Simulation summary

Within DFT-HSE06, Cs₂HfCl₄Br₂ [C2/m] (under biaxial strain of +3% in the (100) plane) is found to have a calculated minimum direct energy gap of 5.009 eV.

Na2Bi2O2SSe [P4mm] (-1.5% uniaxial strain along [001]) was studied in DFT-r2SCAN, where its average Poisson strain equals 0.344 %.